DFT results

Calculations on GeSi3O8 (P3_221, trigonal) with r²SCAN (remark: signs depend on the cell's orientation) yield a second-harmonic coefficient (d11) of 0.60 pm/V.